WTeSe [P-3m1] by r2SCAN+rVV10 => energy separation between the two highest valence bands 0.13 eV
K3LuGe2O7 [P6_3/mmc] by DFT-r2SCAN => energy separation between the two highest valence bands 0.00 eV